Simulation summary

Task: estimate the r2SCAN+rVV10 result for orthorhombic Cs₂I₃Tl in Immm.
Answer: Cs 5p orbital occupancy per atom 6.0, VBM-referenced center of mass of the occupied Cs 5p partial DOS -7.26 eV, Tl 6s orbital occupancy per atom 2.0, VBM-referenced center of mass of the occupied Tl 6s partial DOS -3.75 eV, Tl 6p orbital occupancy per atom 0.9 and I 5p orbital occupancy per atom 5.6

Q: What does DFT (r2SCAN) give for trigonal platinum monoboride in P3̄m1?
A: The ρλ along the worst axis is 96.5 ×10⁻¹⁶ Ω m².

Q: What does r2SCAN+rVV10 give for triclinic C₁₂H₂₄CdN₁₀O₁₀ in P1̄?
A: The electron effective mass is 17.00 m₀.

Task: estimate the r2SCAN+U result for Zn3V4(PO4)6 in P-1.
Answer: elastic shear modulus 64.2 GPa, tensile modulus 167 GPa, negative ratio of transverse to axial strain 0.30, theoretical density 3.95 g/cm3, bulk modulus −V(∂P/∂V) 136 GPa and universal anisotropic index 0.43